Simulation summary

compound	case	method	remark	result
clean TiN(100) surface	reaction Ru(PhEt)(Et-chd) → Ru(PhEt)* + Et-chd* (Ru(PhEt)(Et-chd) = (1-ethyl-1,4-cyclohexadiene)(ethylbenzene)ruthenium) at a full inhibitor layer of ethanol (bound by EtOH → C2H5O* + ½ H2; 6.7 per nm²), less one molecule per cell,, 1.78 nm² cell, gas at 10 Pa	transition-state theory on optB88-vdW//r²SCAN+rVV10	not checked against measurements; from a constrained structure, not a true saddle; its electronic state is in doubt; the final products' energy is unknown; with estimated vibrations	log10 of the net rate per site in s⁻¹, ignoring competing reactions (150 °C) -55.9; log10 of the net rate per site in s⁻¹, ignoring competing reactions (250 °C) -45.5; log10 of the net rate per site in s⁻¹, ignoring competing reactions (350 °C) -38.4
wurtzite AlN with Ca on 8.33% of the cation sites and Ti on 8.33% of the cation sites	stress-free, one quasi-random Al40Ca4Ti4N48 cell, single domain	r²SCAN+rVV10	-	clamped-ion piezoelectric constant e33 -0.50 C/m²; internal-strain part of the piezoelectric constant e33 2.17 C/m²; clamped-ion elastic constant C33 421 GPa
gas-phase ion-pair formation e⁻ + MoMe(CO)2 → Mo(CO)2⁺ + CH3⁻ + e⁻	-	ωB97M-V//ωB97X-D3(BJ)	not checked against measurements	thermochemical threshold energy at 0 K 9.15 eV
gaseous VI	name: vanadium monoiodide	PBE0-D3(BJ)//ωB97X-D3(BJ)	not checked against measurements; probably a little low, as the bonds to iodine come out too short	vertical electron affinity 0.99 eV
4H-SiC	Ru at the C position, 4H polytype, quasi-cubic (k) C site, neutral, 1e20 defects/cm³, 300 K, relaxation-time approximation	HSE06 (partly with r²SCAN force constants) + T-matrix and Boltzmann transport	the same calculation in r2SCAN missed its lab check; from a small supercell, whose images affect the defect strongly; rough, as it relaxed to another structure than r2SCAN's; that move may be an artifact of one k-point	phonon frequency (below which 50% of the heat is carried) 2.1 THz; phonon mean free path (below which 50% of the heat is carried) 1500 nm
freestanding (111)-oriented HfO2 thin film 3 cation layers thick, cut from the ferroelectric orthorhombic Pca2_1 phase	polar axis c, with 1 × (F⁻ added on the positive face and O replaced by F on the negative face) per 45 Å² cell	HSE06 on r²SCAN+rVV10 geometries	not checked against measurements; the k-mesh can miss a band edge	electron affinity (from the bulk band edge, polarization's positive face) 2.55 eV; electron affinity (from the bulk band edge, polarization's negative face) 1.94 eV
a-InGaZnO (In:Ga:Zn = 1:1:2)	O vacancy (charge +1; the missing O was bonded to 1 In, 1 Ga and 2 Zn; nearest metals Zn at 1.8 Å, In at 2.0 Å, Zn at 2.3 Å, Ga at 2.5 Å and Zn at 3.2 Å)	LAK on r²SCAN geometries	not checked against measurements; a learned potential made the glass; it may ionize in a larger cell; this form is never the stable one in HSE06	standard deviation of the whole ESR pattern from In, Ga and H hyperfine splittings 240.9 mT; standard deviation of the whole ESR pattern from In, Ga and H hyperfine splittings (without the nucleus that adds most) 15.9 mT; participation ratio of the spin (as a share of a cell of about 160 atoms) 0.070
beta-Si3N4	B at the Si position neighboring B at the Si position, charge -1, spin 1/2, about Cs symmetry, nucleus: N with 3 Si at 1.72 to 1.73 Å, 2.83 Å from the atom with the most spin, mean of 2 alike	r²SCAN on HSE06 geometries	in a test radical the isotropic part was over 25% off the all-electron value	isotropic ¹⁴N hyperfine coupling a 5.04 MHz; axial ¹⁴N hyperfine coupling b (A∥ = a + 2b) 3.51 MHz